Computed values

Calculations on an O atom (bonded to 2 In and 1 Zn; 3.22 Å from the defect) at interstitial H (charge -1; as H on metal; nearest metals In at 1.8 Å, Zn at 2.0 Å, Zn at 2.5 Å, Ga at 3.2 Å and Zn at 3.2 Å) in a-InGaZnO4 (cooling rate 270 K/ps) with r2SCAN meta-GGA (remark: such values missed their lab check; a learned potential made the glass; usually not the lowest form at this charge; includes a lasting rearrangement of the glass) yield a quadrupole coupling C_Q of ¹⁷O of 4.49 MHz and a field-gradient asymmetry η of 0.65.